wurtzite AlN in P6₃mc, Ca(Al)-Hᵢ associate, charge +1, spin 1/2, about C1 symmetry, nucleus: N with 4 Al at 1.85 to 1.90 Å, 2.82 Å from the atom with the most spin by HSE → a_iso(¹⁴N) 3.24 MHz, ¹⁴N dipolar HFCC A_dip (A∥ = A_iso + 2A_dip) 3.22 MHz, ¹⁴N nuclear quadrupole coupling constant 0.15 MHz, η 0.65, atomic spin population (Voronoi partitioning) 0.056 electrons, s-orbital spin population in the atom's PAW sphere 0.002 electrons
wurtzite ZnS doped with 41.7% Ca on the cation sites, fully relaxed, single Zn₂₈Ca₂₀S₄₈ SQS by HSE06 on r2SCAN+rVV10 geometries (remark: this method missed its lab check) → calculated energy gap (counting any defect levels) 3.34 eV
α-cristobalite SiO₂(101) with a single-silanol density of 4.9 nm⁻², band of the rock of CH3 bonded to N (mixed with the antisymmetric N-C stretch of CH3 bonded to N; the 2nd highest in wavenumber of 3 such; 8 modes per cell) at the reacting site after the step O-H* + Mo(NMe2)4 → O-Mo(NMe2)3* + HNMe2, cell area 1.6 nm² by GGA-PBEsol (remark: not checked against measurements; the product may have lower forms) → out-of-plane IR intensity per cell 34 km/mol
NbOI₂-type TaOFCl monolayer, Cl/F bridge-ordered, metals dimerized across Cl, energy-minimized from a polar starting model by PBEsol with spin-orbit coupling (remark: not checked against measurements; it has no polar well) → calculated energy gap 0.64 eV
the gas-phase reaction B(SiCl3)Cl2 → BCl2 + SiCl3 by a collision-limit estimate on PBE0-D3(BJ) (remark: not checked against measurements) → log10 of the upper limit to the high-pressure-limit rate constant (s⁻¹) at 200 °C -19.4, log10 of the upper limit to the high-pressure-limit rate constant (s⁻¹) at 300 °C -12.6, log10 of the upper limit to the high-pressure-limit rate constant (s⁻¹) at 400 °C -7.9
adsorbed Bi monomer on ML 1T-ZrS₂ by transition-state theory on r2SCAN+rVV10 (remark: this method missed its lab check on barriers; may depend on the cell and k-mesh; the prefactor is assumed, and may be tenfold off) → jump rate per path along the easiest diffusion direction at 25 °C 1.3e+10 s⁻¹, jump rate per path along the easiest diffusion direction at 100 °C 5.5e+10 s⁻¹, jump rate per path along the easiest diffusion direction at 250 °C 3.2e+11 s⁻¹
atomic I adsorbed on Ru(0001) precovered with 9.8 CO per nm², 1.02 nm² cell by r2SCAN+rVV10//rev-vdW-DF2 (remark: the same calculation in rev-vdW-DF2 missed its lab check on clean surfaces) → binding energy to the surface (negative if bound) -3.13 eV, adsorption energy relative to that on the clean surface (positive = destabilized) 0.77 eV
amorphous InGaZnO₄ with 6.9 OH/nm², band of the O-H stretch of hydrogen-bonded OH bonded to Ga and In (one mode per cell) at the reacting site before the step O-SiH2(NHtBu)* + H2O → O-SiH2(OH)* + tBuNH2 (earlier: SiH2(NHtBu)2 binds at O-H and loses NHtBu as tBuNH2), cell area 1.2 nm² by GGA-PBEsol (remark: not checked against measurements; one small patch, and a learned potential made the glass; rough, from few k-points) → infrared band strength per cell, summed over the two in-plane axes 2000 km/mol
amorphous In-Ga-Zn oxide (In:Ga:Zn = 1:2:1), In atom (bonded to 5 O at 2.10 to 2.21 Å), defect-free, quenched sample 8 by LAK on r2SCAN geometries (remark: such values missed their lab check, which had only other elements; a learned potential made the glass) → ¹¹⁵In nuclear quadrupole coupling constant (C_Q) 234 MHz
amorphous InGaZnO_x (In/Ga/Zn molar ratio 2/3/1), O atom (bonded to 2 Ga and 1 Zn; 2.86 Å from the defect) at an O vacancy holding one H (charge +1; as H on metal; the missing O was bonded to 2 In and 2 Ga; nearest metals Ga at 1.9 Å, In at 2.3 Å, Ga at 2.5 Å, In at 2.8 Å and Ga at 3.6 Å) by r²SCAN (remark: such values missed their lab check; a learned potential made the glass) → C_Q(¹⁷O) 5.67 MHz, quadrupole asymmetry parameter η 0.35
amorphous InGaZnO_x (In/Ga/Zn molar ratio 5/1/3), In atom (bonded to 6 O; to 5 O without the defect; 2.70 Å from the defect) at interstitial H (charge -1; as a hydroxyl; nearest metals Zn at 2.4 Å, Zn at 2.5 Å, In at 2.7 Å, In at 3.0 Å and Zn at 3.1 Å) by LAK on r2SCAN geometries (remark: such values missed their lab check, which had only other elements; a learned potential made the glass; it may ionize in a larger cell; metals trap two of the electrons, and in HSE06 such forms are almost never as stable as charge +1) → ¹¹⁵In nuclear quadrupole coupling constant (C_Q) -109 MHz
HfSiO₄ in I4₁/amd, point defect Ag(Hf) by r2SCAN with HSE06 band edges → ZPL energy for hole capture by the -3 charge state 4.03 eV, relaxation energy for hole capture in charge state -3 0.88 eV, average phonon energy for hole capture in charge state -3 82 meV, Huang–Rhys factor (lower bound) for hole capture in the -3 charge state 10.8, classical energy barrier for hole capture by multiphonon emission at charge -3 2.80 eV, spectral width of the emission at room temperature (h⁺ capture, initial q = -3) 0.66 eV